Calculated properties

Crystal, Case, Method, Remark, Result
the reaction SiCl3F* → SiCl3* + F* on Mo/Si-terminated tetragonal MoSi2(110), -, RPBE//rev-vdW-DF2, not checked against measurements, "energy change of the surface reaction, each species adsorbed on its own 0.24 eV"
amorphous Si3N4 with 4.3 NH2 and 4.3 NH per nm², "reaction [CH3O3S]* + Hf(NMe2)4 → NMe2* + [CH3O3S]Hf(NMe2)3 (Hf(NMe2)4 = tetrakis(dimethylamido)hafnium) at a full inhibitor layer of methanesulfonic acid (bound by MeSO3H + NH2* → CH3SO3* + NH3; 3.4 per nm²), less one molecule per cell,, 1.16 nm² cell", HSE06-D3(BJ)//r2SCAN+rVV10, not checked against measurements; its edge-sharing tetrahedra may be unusually reactive; one patch of a glass that a learned potential made; the separated products may be too high; the slab has a lower form, ΔE_r for non-interacting reactants going to non-interacting products -0.57 eV
"methylated amorphous SiO2 (a model of SiOCH), with 2.8 Si-CH3 and 1.4 OH per nm²", "reaction [C2H3O2]* + CoCp2 → C5H5* + [C2H3O2]Co(C5H5) (CoCp2 = bis(cyclopentadienyl)cobalt) at a full inhibitor layer of acetic acid (bound by AcOH + OH* → C2H3O2* + H2O; 0.7 per nm²), 1.45 nm² cell", r2SCAN+rVV10, not checked against measurements; one patch of a glass that a learned potential made; the by-product is still bonded; the slab may have a lower form, relative energy of the intermediate still holding the byproduct (separated reactants = 0) 1.12 eV
*CCCHCHCHCC + *O → *CCCHCCHCC + *OH on Ru(10-15), -, rev-vdW-DF2, not checked against measurements, "energy change of the surface reaction, each species adsorbed on its own 0.26 eV"